Relaxed structures from a DFT study of the ligand transfer F* + Zn(C2H5)2 → C2H5* + ZnF(C2H5), which hands C2H5 to a top In atom (originally bonded to 6 F) on InF3(01-12)

They can include metastable forms and reference structures, such as a clean host or a free molecule. Learned potentials proposed many of the starting structures, and made any amorphous part.

A slab (C4F72H10In24Zn), relaxed in r2SCAN+rVV10 with the first 24 atoms held:
111
Lattice="11.4597 0 0 5.7299 10.2496 0 0 0 27.5" pbc="T T F"
F 4.925 1.24 6.003
F 10.655 1.24 6.003
F 7.801 6.435 6
F 13.531 6.436 6
F 10.554 8.828 6.565
F 16.284 8.828 6.565
F 7.689 9.105 6.56
F 13.419 9.105 6.56
F 5.389 3.709 6.727
F 11.118 3.709 6.727
F 2.524 3.971 6.723
F 8.254 3.971 6.723
In 0.406 0.037 7.272
In 6.136 0.037 7.272
F 1.966 1.437 7.312
F 7.696 1.437 7.312
In 3.796 2.465 7.317
In 9.526 2.465 7.317
In 6.662 5.218 7.319
In 12.392 5.218 7.319
F 4.825 6.239 7.313
F 10.555 6.239 7.314
In 9 7.645 7.278
In 14.73 7.645 7.277
F 4.716 0.983 8.476
F 10.483 1.024 8.493
F 7.554 6.729 8.461
F 13.279 6.725 8.457
F 9.623 8.401 9.113
F 15.363 8.368 9.121
F 12.472 9.563 9.123
F 3.722 3.332 9.203
F 9.431 3.339 9.196
F 6.6 4.319 9.19
F 12.366 4.275 9.171
F 6.767 9.629 9.166
F 11.571 6.734 10.479
F 5.85 6.779 10.545
F 8.733 0.849 10.603
F 2.997 0.86 10.614
F 8.762 5.915 10.609
F 14.524 5.891 10.574
F 5.962 1.743 10.664
F 11.679 1.731 10.83
In 9.806 7.636 11.038
In 4.1 2.54 11.1
In 9.804 2.552 11.095
In 6.923 5.104 11.107
In 12.683 5.081 11.074
In 15.506 7.64 11.085
In 12.659 10.221 11.098
In 6.96 10.211 11.198
F 13.627 8.426 11.435
F 10.814 4.304 11.524
F 5.099 4.276 11.606
F 8.009 8.475 11.608
F 10.874 9.312 11.633
F 16.6 9.323 11.58
F 2.335 3.445 11.698
F 8.029 3.454 11.657
F 10.138 6.847 12.944
F 4.333 1.75 13.015
F 7.213 5.887 13.039
F 13.002 5.872 12.983
F 4.335 6.754 12.961
F 7.103 0.668 13.054
F 9.843 1.896 13.083
F 1.554 0.543 13.185
F 14.851 9.179 13.628
F 11.997 3.458 13.668
F 6.383 3.416 13.769
F 9.297 9.234 14.271
F 6.078 8.642 14.448
F 3.507 3.995 14.678
F 12.228 8.577 14.69
In 13.086 4.834 14.793
In 10.39 7.628 14.816
In 4.307 7.691 14.807
In 4.906 2.432 14.888
In 10.512 2.664 14.902
In 7.141 5.001 14.898
In 13.543 10.202 14.871
F 9.056 4.151 14.951
In 7.535 10.108 15.16
F 11.382 5.922 15.329
F 11.485 0.994 15.473
F 14.229 6.428 15.486
F 8.47 6.614 15.483
F 6.115 0.903 15.628
F 3.253 1.474 15.638
F 8.839 1.579 15.625
F 5.64 6.272 15.596
F 14.774 9.012 16.14
F 11.987 3.607 16.16
F 6.055 3.712 16.198
F 10.241 7.945 16.876
H 7.238 8.225 17.009
C 7.502 9.282 17.175
H 8.387 3.734 17.487
Zn 8.851 6.87 17.573
H 8.515 9.375 17.57
H 16.923 9.834 17.704
C 6.476 9.936 18.094
H 0.944 0.755 18.201
C 8.657 4.121 18.473
H 9.747 4.096 18.546
H 7.004 5.531 18.566
C 8.088 5.523 18.719
H 6.498 9.494 19.095
H 8.26 3.408 19.201
H 8.259 5.833 19.753

A slab (C4F72H10In24Zn), relaxed in r2SCAN+rVV10 with the first 24 atoms held:
111
Lattice="11.4597 0 0 5.7299 10.2496 0 0 0 27.5" pbc="T T F"
F 4.925 1.24 6.003
F 10.655 1.24 6.003
F 7.801 6.435 6
F 13.531 6.436 6
F 10.554 8.828 6.565
F 16.284 8.828 6.565
F 7.689 9.105 6.56
F 13.419 9.105 6.56
F 5.389 3.709 6.727
F 11.118 3.709 6.727
F 2.524 3.971 6.723
F 8.254 3.971 6.723
In 0.406 0.037 7.272
In 6.136 0.037 7.272
F 1.966 1.437 7.312
F 7.696 1.437 7.312
In 3.796 2.465 7.317
In 9.526 2.465 7.317
In 6.662 5.218 7.319
In 12.392 5.218 7.319
F 4.825 6.239 7.313
F 10.555 6.239 7.314
In 9 7.645 7.278
In 14.73 7.645 7.277
F 4.732 0.996 8.483
F 10.456 0.99 8.482
F 7.56 6.715 8.465
F 13.286 6.721 8.462
F 9.622 8.371 9.128
F 15.359 8.364 9.129
F 6.77 9.575 9.121
F 12.501 9.585 9.123
F 3.718 3.336 9.201
F 9.446 3.332 9.203
F 6.616 4.3 9.185
F 12.348 4.309 9.189
F 5.841 6.767 10.527
F 11.567 6.766 10.525
F 3.008 0.872 10.601
F 8.739 0.87 10.632
F 8.786 5.913 10.622
F 14.52 5.912 10.618
F 5.954 1.761 10.721
F 11.683 1.762 10.706
In 4.088 2.563 11.111
In 9.823 2.567 11.115
In 6.938 5.103 11.089
In 12.672 5.111 11.098
In 9.788 7.652 11.093
In 15.521 7.652 11.1
In 6.94 10.236 11.095
In 12.668 10.233 11.103
F 7.937 8.473 11.516
F 13.655 8.457 11.485
F 5.093 4.302 11.585
F 10.824 4.309 11.583
F 10.863 9.354 11.574
F 16.6 9.354 11.579
F 2.312 3.455 11.679
F 8.044 3.453 11.679
F 7.247 5.894 13
F 12.992 5.906 13.011
F 4.41 6.882 13.011
F 10.154 6.899 13.01
F 7.082 0.613 13.092
F 1.421 0.674 13.055
F 4.24 1.841 13.075
F 9.986 1.839 13.076
F 6.329 3.455 13.737
F 12.058 3.489 13.736
F 14.868 9.22 13.728
F 9.201 9.247 13.764
F 6.205 8.755 14.68
F 9.076 4.012 14.825
In 4.875 2.551 14.925
In 10.608 2.578 14.923
F 3.345 3.979 14.895
In 7.211 4.976 14.86
In 12.965 4.989 14.877
In 10.091 7.739 14.91
In 4.364 7.76 14.9
In 7.724 10.178 14.904
In 13.47 10.179 14.941
F 11.918 8.758 14.966
F 11.335 6.192 15.447
F 8.437 6.545 15.443
F 5.639 6.241 15.46
F 14.219 6.515 15.477
F 11.873 1.066 15.622
F 3.304 1.38 15.636
F 9.024 1.428 15.628
F 6.175 1.097 15.66
F 6.077 3.778 16.195
F 11.845 3.751 16.199
F 8.906 8.969 16.227
F 14.697 8.999 16.204
H 5.986 8.875 17.061
H 9.251 4.793 17.179
H 4.897 6.671 17.802
H 10.406 6.958 17.76
Zn 7.938 7.565 18.031
C 6.196 8.425 18.041
C 9.46 5.064 18.217
C 9.578 6.585 18.38
H 10.383 4.544 18.492
C 5.025 7.528 18.469
H 15.536 8.073 18.493
H 6.262 9.282 18.723
H 8.656 4.65 18.831
H 9.882 6.82 19.408
H 5.185 7.115 19.468

A slab (C4F72H10In24Zn), relaxed in r2SCAN+rVV10 with the first 24 atoms held:
111
Lattice="11.4597 0 0 5.7299 10.2496 0 0 0 27.5" pbc="T T F"
F 4.925 1.24 6.003
F 10.655 1.24 6.003
F 7.801 6.435 6
F 13.531 6.436 6
F 10.554 8.828 6.565
F 16.284 8.828 6.565
F 7.689 9.105 6.56
F 13.419 9.105 6.56
F 5.389 3.709 6.727
F 11.118 3.709 6.727
F 2.524 3.971 6.723
F 8.254 3.971 6.723
In 0.406 0.037 7.272
In 6.136 0.037 7.272
F 1.966 1.437 7.312
F 7.696 1.437 7.312
In 3.796 2.465 7.317
In 9.526 2.465 7.317
In 6.662 5.218 7.319
In 12.392 5.218 7.319
F 4.825 6.239 7.313
F 10.555 6.239 7.314
In 9 7.645 7.278
In 14.73 7.645 7.277
F 4.736 0.999 8.484
F 10.455 0.988 8.482
F 7.551 6.722 8.462
F 13.279 6.723 8.461
F 15.357 8.348 9.14
F 9.622 8.363 9.133
F 6.778 9.563 9.11
F 12.507 9.584 9.123
F 3.731 3.348 9.196
F 9.455 3.345 9.196
F 6.616 4.31 9.19
F 12.35 4.31 9.188
F 3.013 0.888 10.581
F 8.739 0.888 10.623
F 8.795 5.924 10.611
F 14.536 5.928 10.617
F 5.858 6.787 10.565
F 11.578 6.783 10.551
F 5.967 1.772 10.715
F 11.696 1.779 10.68
In 4.101 2.572 11.104
In 9.838 2.577 11.103
In 6.951 5.112 11.092
In 12.688 5.12 11.089
In 9.791 7.66 11.109
In 15.53 7.665 11.13
In 6.945 10.248 11.068
In 12.674 10.241 11.098
F 7.947 8.5 11.534
F 13.67 8.483 11.526
F 5.109 4.308 11.599
F 10.843 4.314 11.589
F 10.864 9.369 11.563
F 16.598 9.389 11.557
F 2.327 3.462 11.669
F 8.06 3.462 11.673
F 1.43 0.71 13.019
F 7.303 5.882 13.008
F 13.022 5.895 13
F 10.098 6.902 13.031
F 7.079 0.607 13.094
F 4.252 1.835 13.063
F 9.992 1.851 13.062
F 4.39 6.934 13.052
F 6.366 3.419 13.732
F 12.094 3.45 13.736
F 9.249 9.253 13.788
F 14.937 9.267 13.792
F 6.245 8.725 14.615
In 7.723 10.189 14.846
In 4.895 2.534 14.915
In 10.621 2.562 14.913
F 3.37 3.956 14.886
F 9.099 3.994 14.886
In 7.238 4.949 14.854
In 13 4.966 14.857
In 13.45 10.164 14.94
In 10.066 7.714 14.954
In 4.388 7.78 14.98
F 11.881 8.752 14.962
F 11.347 6.147 15.337
F 5.625 6.162 15.368
F 14.248 6.481 15.498
F 11.87 1.038 15.617
F 3.313 1.366 15.616
F 9.04 1.401 15.62
F 8.464 6.477 15.566
F 6.169 1.078 15.683
F 6.106 3.743 16.193
F 11.853 3.742 16.194
F 8.769 8.952 16.218
F 14.568 8.96 16.239
H 5.709 9.133 16.94
H 5.418 7.388 17.248
H 10.283 6.353 17.449
H 10.738 8.084 17.409
C 5.774 8.334 17.688
C 10.495 7.231 18.062
Zn 7.647 7.985 18.128
H 11.427 7.015 18.595
H 15.325 8.847 18.633
C 4.912 8.699 18.903
C 9.33 7.565 18.994
H 16.724 9.624 19.366
H 9.594 8.42 19.627
H 9.17 6.73 19.685
H 4.953 7.921 19.667

A slab (C2F71H5In24), relaxed in r2SCAN+rVV10 with the first 24 atoms held:
102
Lattice="11.4597 0 0 5.7299 10.2496 0 0 0 27.5" pbc="T T F"
F 4.925 1.24 6.003
F 10.655 1.24 6.003
F 7.801 6.435 6
F 13.531 6.436 6
F 10.554 8.828 6.565
F 16.284 8.828 6.565
F 7.689 9.105 6.56
F 13.419 9.105 6.56
F 5.389 3.709 6.727
F 11.118 3.709 6.727
F 2.524 3.971 6.723
F 8.254 3.971 6.723
In 0.406 0.037 7.272
In 6.136 0.037 7.272
F 1.966 1.437 7.312
F 7.696 1.437 7.312
In 3.796 2.465 7.317
In 9.526 2.465 7.317
In 6.662 5.218 7.319
In 12.392 5.218 7.319
F 4.825 6.239 7.313
F 10.555 6.239 7.314
In 9 7.645 7.278
In 14.73 7.645 7.277
F 4.716 0.985 8.476
F 10.475 1.016 8.492
F 7.542 6.746 8.454
F 13.291 6.718 8.459
F 9.617 8.437 9.094
F 15.376 8.356 9.125
F 12.461 9.563 9.126
F 3.716 3.326 9.207
F 9.426 3.326 9.199
F 6.601 4.326 9.193
F 12.374 4.275 9.172
F 6.764 9.632 9.174
F 11.563 6.718 10.428
F 3.003 0.849 10.639
F 8.724 0.831 10.623
F 8.756 5.898 10.562
F 14.519 5.885 10.599
F 5.861 6.777 10.565
F 5.951 1.729 10.678
F 11.686 1.717 10.821
In 9.798 7.618 10.984
In 4.09 2.545 11.108
In 9.809 2.532 11.093
In 6.929 5.094 11.122
In 12.673 5.084 11.083
In 15.51 7.634 11.093
In 12.646 10.208 11.109
In 6.96 10.199 11.21
F 13.618 8.408 11.404
F 10.809 4.291 11.505
F 5.096 4.28 11.601
F 8.021 8.463 11.607
F 10.878 9.259 11.646
F 16.597 9.32 11.611
F 2.324 3.45 11.709
F 8.037 3.44 11.658
F 10.167 6.735 12.848
F 4.352 1.79 13.028
F 7.279 5.906 13.031
F 12.944 5.897 13.003
F 4.347 6.771 12.975
F 7.046 0.612 13.085
F 9.88 1.869 13.074
F 1.558 0.537 13.197
F 11.967 3.502 13.678
F 14.718 9.11 13.652
F 6.401 3.488 13.77
F 9.337 9.209 14.218
F 6.031 8.717 14.49
F 3.497 4.063 14.655
In 10.28 7.52 14.707
In 13.06 4.864 14.819
In 15.756 7.705 14.831
In 4.918 2.519 14.891
In 10.518 2.631 14.907
In 7.198 5.053 14.919
In 13.465 10.171 14.923
F 9.093 4.152 14.958
F 12.034 8.606 14.951
In 7.574 10.118 15.174
F 11.393 6.023 15.463
F 14.201 6.459 15.497
F 8.526 6.66 15.458
F 11.54 1.019 15.556
F 8.841 1.543 15.583
F 3.265 1.551 15.607
F 5.651 6.291 15.563
F 6.108 0.984 15.659
F 11.967 3.645 16.159
F 6.097 3.767 16.201
F 14.742 9.018 16.165
H 7.579 8.287 17.159
C 7.889 9.332 17.162
H 8.966 9.371 17.345
H 6.05 10.091 18.044
H 1.674 0.954 18.172
C 7.128 10.149 18.203
H 7.337 9.783 19.213

A slab (C4F72H10In24Zn), relaxed in r2SCAN+rVV10 with the first 24 atoms held:
111
Lattice="11.4597 0 0 5.7299 10.2496 0 0 0 27.5" pbc="T T F"
F 4.925 1.24 6.003
F 10.655 1.24 6.003
F 7.801 6.435 6
F 13.531 6.436 6
F 10.554 8.828 6.565
F 16.284 8.828 6.565
F 7.689 9.105 6.56
F 13.419 9.105 6.56
F 5.389 3.709 6.727
F 11.118 3.709 6.727
F 2.524 3.971 6.723
F 8.254 3.971 6.723
In 0.406 0.037 7.272
In 6.136 0.037 7.272
F 1.966 1.437 7.312
F 7.696 1.437 7.312
In 3.796 2.465 7.317
In 9.526 2.465 7.317
In 6.662 5.218 7.319
In 12.392 5.218 7.319
F 4.825 6.239 7.313
F 10.555 6.239 7.314
In 9 7.645 7.278
In 14.73 7.645 7.277
F 4.716 0.983 8.476
F 10.482 1.023 8.493
F 7.554 6.73 8.461
F 13.28 6.724 8.457
F 9.623 8.402 9.112
F 15.364 8.368 9.121
F 12.472 9.563 9.122
F 3.722 3.332 9.203
F 9.432 3.339 9.197
F 6.601 4.318 9.19
F 12.367 4.274 9.171
F 6.768 9.63 9.167
F 11.571 6.733 10.478
F 5.852 6.779 10.545
F 8.733 0.849 10.603
F 2.999 0.859 10.615
F 8.763 5.915 10.608
F 14.525 5.891 10.574
F 5.963 1.743 10.664
F 11.681 1.731 10.829
In 9.806 7.636 11.037
In 4.1 2.54 11.1
In 9.806 2.551 11.096
In 6.925 5.104 11.107
In 12.683 5.081 11.074
In 15.507 7.639 11.084
In 12.66 10.221 11.098
In 6.961 10.211 11.199
F 13.628 8.426 11.435
F 10.815 4.304 11.525
F 5.099 4.276 11.604
F 8.01 8.475 11.607
F 10.875 9.312 11.633
F 16.601 9.323 11.579
F 2.337 3.446 11.698
F 8.031 3.454 11.657
F 10.14 6.845 12.941
F 4.334 1.75 13.015
F 7.216 5.888 13.038
F 13.003 5.872 12.983
F 4.335 6.754 12.96
F 7.105 0.67 13.053
F 9.846 1.894 13.083
F 1.554 0.544 13.187
F 14.853 9.18 13.627
F 12 3.457 13.667
F 6.382 3.418 13.766
F 9.296 9.233 14.267
F 6.079 8.642 14.447
F 3.507 3.993 14.682
F 12.23 8.577 14.685
In 13.087 4.835 14.793
In 10.392 7.628 14.812
In 4.308 7.691 14.807
In 4.908 2.432 14.887
In 10.515 2.664 14.902
F 9.059 4.15 14.942
In 7.144 5 14.897
In 13.545 10.202 14.87
In 7.536 10.107 15.162
F 11.384 5.924 15.33
F 11.487 0.994 15.477
F 14.231 6.428 15.485
F 8.473 6.612 15.48
F 6.117 0.903 15.627
F 3.257 1.47 15.639
F 8.842 1.579 15.624
F 5.642 6.271 15.593
F 14.774 9.011 16.139
F 11.988 3.609 16.16
F 6.06 3.712 16.196
F 10.241 7.951 16.872
H 7.244 8.216 17
C 7.497 9.274 17.174
H 8.434 3.723 17.463
Zn 8.86 6.864 17.568
H 8.506 9.373 17.58
H 16.908 9.81 17.684
C 6.456 9.915 18.087
H 0.916 0.733 18.204
C 8.709 4.108 18.448
H 9.799 4.1 18.509
H 7.036 5.493 18.561
C 8.12 5.5 18.707
H 6.47 9.465 19.084
H 8.332 3.385 19.177
H 8.292 5.805 19.742

A slab (C4F72H10In24Zn), relaxed in r2SCAN+rVV10 with the first 24 atoms held:
111
Lattice="11.4597 0 0 5.7299 10.2496 0 0 0 27.5" pbc="T T F"
F 4.925 1.24 6.003
F 10.655 1.24 6.003
F 7.801 6.435 6
F 13.531 6.436 6
F 10.554 8.828 6.565
F 16.284 8.828 6.565
F 7.689 9.105 6.56
F 13.419 9.105 6.56
F 5.389 3.709 6.727
F 11.118 3.709 6.727
F 2.524 3.971 6.723
F 8.254 3.971 6.723
In 0.406 0.037 7.272
In 6.136 0.037 7.272
F 1.966 1.437 7.312
F 7.696 1.437 7.312
In 3.796 2.465 7.317
In 9.526 2.465 7.317
In 6.662 5.218 7.319
In 12.392 5.218 7.319
F 4.825 6.239 7.313
F 10.555 6.239 7.314
In 9 7.645 7.278
In 14.73 7.645 7.277
F 4.732 0.996 8.483
F 10.456 0.99 8.482
F 7.56 6.715 8.464
F 13.284 6.722 8.462
F 9.623 8.368 9.129
F 15.36 8.365 9.128
F 6.77 9.575 9.121
F 12.501 9.585 9.123
F 3.719 3.335 9.201
F 9.446 3.331 9.203
F 6.616 4.3 9.184
F 12.348 4.309 9.189
F 5.841 6.766 10.525
F 11.567 6.765 10.527
F 3.007 0.871 10.601
F 8.74 0.868 10.634
F 8.786 5.912 10.622
F 14.521 5.91 10.615
F 5.955 1.759 10.721
F 11.683 1.76 10.708
In 4.088 2.561 11.11
In 9.823 2.566 11.115
In 6.938 5.102 11.09
In 12.673 5.109 11.098
In 9.788 7.65 11.096
In 15.521 7.651 11.098
In 6.94 10.234 11.094
In 12.668 10.231 11.104
F 7.936 8.471 11.515
F 13.654 8.454 11.483
F 5.094 4.3 11.586
F 10.825 4.308 11.582
F 10.863 9.352 11.575
F 16.6 9.352 11.579
F 2.313 3.453 11.68
F 8.044 3.452 11.679
F 7.251 5.892 13.001
F 12.999 5.902 13.01
F 4.411 6.88 13.007
F 10.153 6.898 13.013
F 7.082 0.609 13.094
F 1.419 0.671 13.055
F 4.243 1.836 13.073
F 9.985 1.843 13.078
F 6.333 3.451 13.736
F 12.057 3.487 13.736
F 14.864 9.214 13.727
F 9.197 9.24 13.766
F 6.201 8.754 14.689
F 9.076 4.01 14.846
In 4.877 2.548 14.923
In 10.609 2.577 14.926
F 3.35 3.979 14.888
In 7.212 4.974 14.86
In 12.97 4.984 14.876
In 10.09 7.735 14.916
In 4.362 7.755 14.897
In 7.722 10.177 14.905
In 13.47 10.175 14.942
F 11.918 8.755 14.969
F 11.335 6.183 15.438
F 8.433 6.543 15.448
F 5.638 6.236 15.454
F 14.219 6.512 15.479
F 11.873 1.066 15.623
F 3.304 1.382 15.633
F 9.025 1.424 15.628
F 6.176 1.093 15.661
F 11.852 3.747 16.2
F 6.08 3.772 16.194
F 8.906 8.975 16.227
F 14.701 8.996 16.204
H 5.999 8.896 17.081
H 9.287 4.829 17.233
H 10.442 7.041 17.697
H 4.927 6.674 17.785
Zn 7.971 7.604 18.034
C 6.215 8.434 18.054
C 9.562 5.141 18.244
C 9.644 6.669 18.357
H 10.518 4.656 18.464
C 5.05 7.521 18.468
H 15.558 8.058 18.501
H 6.268 9.283 18.748
H 8.817 4.725 18.926
H 9.982 6.945 19.363
H 5.214 7.092 19.459

A slab (C4F72H10In24Zn), relaxed in r2SCAN+rVV10 with the first 24 atoms held:
111
Lattice="11.4597 0 0 5.7299 10.2496 0 0 0 27.5" pbc="T T F"
F 4.925 1.24 6.003
F 10.655 1.24 6.003
F 7.801 6.435 6
F 13.531 6.436 6
F 10.554 8.828 6.565
F 16.284 8.828 6.565
F 7.689 9.105 6.56
F 13.419 9.105 6.56
F 5.389 3.709 6.727
F 11.118 3.709 6.727
F 2.524 3.971 6.723
F 8.254 3.971 6.723
In 0.406 0.037 7.272
In 6.136 0.037 7.272
F 1.966 1.437 7.312
F 7.696 1.437 7.312
In 3.796 2.465 7.317
In 9.526 2.465 7.317
In 6.662 5.218 7.319
In 12.392 5.218 7.319
F 4.825 6.239 7.313
F 10.555 6.239 7.314
In 9 7.645 7.278
In 14.73 7.645 7.277
F 4.736 0.999 8.484
F 10.454 0.987 8.481
F 7.552 6.721 8.462
F 13.28 6.723 8.461
F 15.356 8.349 9.14
F 9.62 8.365 9.133
F 6.777 9.563 9.11
F 12.506 9.585 9.123
F 3.729 3.349 9.196
F 9.455 3.344 9.196
F 6.615 4.309 9.189
F 12.348 4.312 9.189
F 11.575 6.784 10.548
F 3.009 0.889 10.579
F 8.737 0.888 10.622
F 8.793 5.925 10.612
F 14.532 5.929 10.619
F 5.855 6.787 10.563
F 5.963 1.773 10.716
F 11.693 1.779 10.68
In 1.213 -0.001 11.068
In 4.097 2.573 11.104
In 9.834 2.578 11.105
In 6.948 5.112 11.092
In 12.684 5.121 11.091
In 9.789 7.661 11.109
In 15.528 7.666 11.129
In 12.672 10.241 11.099
F 7.945 8.501 11.535
F 13.667 8.483 11.524
F 5.105 4.309 11.596
F 10.839 4.315 11.59
F 10.862 9.37 11.563
F 16.597 9.388 11.559
F 2.323 3.463 11.67
F 8.057 3.462 11.672
F 1.425 0.709 13.02
F 7.299 5.883 13.006
F 13.015 5.896 13.003
F 10.103 6.906 13.031
F 7.079 0.607 13.094
F 4.243 1.835 13.063
F 9.991 1.85 13.063
F 4.388 6.933 13.05
F 6.358 3.422 13.728
F 12.089 3.454 13.739
F 9.247 9.257 13.789
F 14.931 9.264 13.791
F 6.24 8.728 14.625
In 7.72 10.191 14.847
In 4.888 2.536 14.913
In 10.618 2.563 14.915
F 3.361 3.957 14.888
F 9.092 3.992 14.882
In 7.232 4.948 14.852
In 12.993 4.97 14.862
In 13.449 10.165 14.942
In 10.062 7.715 14.953
In 4.385 7.78 14.979
F 11.878 8.755 14.966
F 5.619 6.161 15.366
F 11.344 6.152 15.352
F 14.242 6.487 15.501
F 11.87 1.044 15.62
F 3.313 1.365 15.623
F 9.041 1.4 15.622
F 8.462 6.477 15.551
F 6.17 1.085 15.677
F 6.094 3.746 16.19
F 11.848 3.742 16.197
F 8.763 8.953 16.217
F 14.574 8.965 16.241
H 5.714 9.178 16.982
H 5.475 7.415 17.214
H 10.745 8.093 17.369
H 10.219 6.387 17.496
C 5.789 8.353 17.701
C 10.488 7.28 18.065
Zn 7.662 8.061 18.175
H 11.427 7.046 18.576
H 15.308 8.78 18.625
C 4.893 8.643 18.91
C 9.372 7.713 19.017
H 16.673 9.552 19.423
H 9.673 8.622 19.549
H 4.933 7.832 19.641
H 9.24 6.95 19.791

A slab (C2F71H5In24), relaxed in r2SCAN+rVV10 with the first 24 atoms held:
102
Lattice="11.4597 0 0 5.7299 10.2496 0 0 0 27.5" pbc="T T F"
F 4.925 1.24 6.003
F 10.655 1.24 6.003
F 7.801 6.435 6
F 13.531 6.436 6
F 10.554 8.828 6.565
F 16.284 8.828 6.565
F 7.689 9.105 6.56
F 13.419 9.105 6.56
F 5.389 3.709 6.727
F 11.118 3.709 6.727
F 2.524 3.971 6.723
F 8.254 3.971 6.723
In 0.406 0.037 7.272
In 6.136 0.037 7.272
F 1.966 1.437 7.312
F 7.696 1.437 7.312
In 3.796 2.465 7.317
In 9.526 2.465 7.317
In 6.662 5.218 7.319
In 12.392 5.218 7.319
F 4.825 6.239 7.313
F 10.555 6.239 7.314
In 9 7.645 7.278
In 14.73 7.645 7.277
F 4.715 0.984 8.477
F 10.474 1.014 8.491
F 7.547 6.738 8.457
F 13.289 6.719 8.459
F 9.62 8.416 9.105
F 15.371 8.362 9.123
F 12.472 9.565 9.121
F 3.717 3.332 9.202
F 9.433 3.327 9.201
F 6.605 4.316 9.188
F 12.368 4.28 9.175
F 6.765 9.631 9.17
F 11.567 6.726 10.451
F 5.852 6.775 10.547
F 8.734 0.838 10.623
F 3.002 0.854 10.636
F 8.766 5.904 10.579
F 14.52 5.889 10.595
F 5.957 1.739 10.67
F 11.685 1.723 10.817
In 9.802 7.626 11.014
In 4.095 2.548 11.101
In 9.811 2.541 11.101
In 6.93 5.098 11.106
In 12.676 5.086 11.085
In 15.51 7.637 11.089
In 12.653 10.216 11.1
In 6.959 10.206 11.202
F 13.623 8.418 11.415
F 10.814 4.296 11.526
F 5.097 4.284 11.594
F 8.009 8.465 11.598
F 10.876 9.289 11.627
F 16.602 9.319 11.608
F 2.326 3.448 11.701
F 8.038 3.446 11.659
F 10.176 6.782 12.894
F 4.344 1.794 13.023
F 7.259 5.908 13.015
F 12.961 5.893 13.004
F 4.347 6.777 12.973
F 7.068 0.64 13.068
F 9.888 1.87 13.086
F 1.52 0.543 13.197
F 14.759 9.132 13.645
F 11.985 3.487 13.692
F 6.397 3.481 13.754
F 9.311 9.226 14.121
F 6.028 8.724 14.553
F 3.47 4.048 14.686
In 13.039 4.882 14.828
In 10.26 7.582 14.765
In 15.747 7.698 14.832
In 4.917 2.527 14.881
In 10.535 2.62 14.92
In 7.198 5.044 14.897
F 12.057 8.627 14.873
In 13.482 10.182 14.898
F 9.088 4.128 14.965
In 7.591 10.106 15.158
F 8.481 6.653 15.418
F 11.386 6.056 15.466
F 5.632 6.269 15.542
F 14.196 6.458 15.51
F 6.122 0.99 15.646
F 11.606 1.04 15.606
F 3.298 1.518 15.613
F 8.878 1.52 15.605
F 11.939 3.677 16.175
F 6.101 3.762 16.19
F 14.72 9.007 16.157
H 10.277 9.612 16.707
H 9.773 7.888 16.961
C 8.128 9.317 17.102
C 9.603 8.943 17.248
H 7.476 8.479 17.348
H 7.887 10.139 17.778
H 9.938 8.95 18.29

A slab (C4F72H10In24Zn), relaxed in r2SCAN+rVV10 with the first 24 atoms held:
111
Lattice="11.4597 0 0 5.7299 10.2496 0 0 0 27.5" pbc="T T F"
F 4.925 1.24 6.003
F 10.655 1.24 6.003
F 7.801 6.435 6
F 13.531 6.436 6
F 10.554 8.828 6.565
F 16.284 8.828 6.565
F 7.689 9.105 6.56
F 13.419 9.105 6.56
F 5.389 3.709 6.727
F 11.118 3.709 6.727
F 2.524 3.971 6.723
F 8.254 3.971 6.723
In 0.406 0.037 7.272
In 6.136 0.037 7.272
F 1.966 1.437 7.312
F 7.696 1.437 7.312
In 3.796 2.465 7.317
In 9.526 2.465 7.317
In 6.662 5.218 7.319
In 12.392 5.218 7.319
F 4.825 6.239 7.313
F 10.555 6.239 7.314
In 9 7.645 7.278
In 14.73 7.645 7.277
F 4.696 0.965 8.466
F 10.481 1.02 8.49
F 7.543 6.745 8.458
F 13.304 6.704 8.463
F 15.362 8.344 9.136
F 9.622 8.454 9.082
F 12.451 9.538 9.12
F 3.756 3.333 9.209
F 9.408 3.321 9.206
F 6.597 4.321 9.194
F 12.371 4.274 9.172
F 6.78 9.634 9.166
F 11.571 6.714 10.416
F 8.775 5.892 10.543
F 8.721 0.841 10.57
F 5.952 1.726 10.622
F 14.523 5.873 10.63
F 5.835 6.751 10.568
F 3.021 0.856 10.666
F 11.678 1.72 10.82
In 9.809 7.624 10.959
In 9.793 2.53 11.104
In 4.115 2.557 11.118
In 6.949 5.098 11.107
In 12.666 5.074 11.09
In 15.501 7.634 11.116
In 12.651 10.215 11.087
In 6.966 10.206 11.2
F 13.62 8.426 11.446
F 10.799 4.288 11.512
F 8.034 8.463 11.584
F 16.608 9.313 11.578
F 2.331 3.438 11.67
F 8.024 3.442 11.716
F 5.179 4.229 11.714
F 10.901 9.248 11.67
F 10.139 6.778 12.836
F 7.135 0.728 13.004
F 4.445 1.789 13.022
F 7.267 5.938 13.004
F 12.888 5.937 12.995
F 4.285 6.799 13.015
F 9.898 1.825 13.064
F 1.523 0.438 13.207
F 12.043 3.472 13.647
F 14.851 9.218 13.663
F 6.404 3.573 14.33
F 9.475 9.404 14.331
F 3.432 4.085 14.416
F 9.33 4.32 14.627
In 10.453 7.682 14.614
F 6.081 8.554 14.555
F 12.249 8.656 14.716
In 13.049 4.891 14.805
In 7.809 0.078 14.85
In 4.728 2.491 14.949
In 10.558 2.658 14.867
In 7.468 5.255 14.928
In 15.723 7.713 14.884
In 7.528 10.063 15.207
F 8.667 6.934 15.371
F 11.45 0.956 15.503
F 2.959 1.626 15.502
F 11.473 6.154 15.463
F 6.062 0.977 15.57
F 8.806 1.735 15.579
F 5.589 6.145 15.575
F 14.235 6.425 15.577
F 11.941 3.689 16.139
F 14.694 9.106 16.138
F 4.896 3.429 16.781
F 7.406 4.672 16.874
C 7.841 9.342 17.219
H 7.444 8.327 17.28
H 8.924 9.279 17.36
Zn 5.598 5.008 17.634
H 5.152 8.022 17.688
H 15.003 7.316 17.897
H 0.397 0.1 18.108
C 1.478 0.027 18.243
H 1.882 1.038 18.168
C 4.483 7.536 18.407
C 5.114 6.277 19.004
H 15.72 8.292 19.167
H 7.389 9.92 19.262
H 6.021 6.527 19.562
H 4.429 5.808 19.714
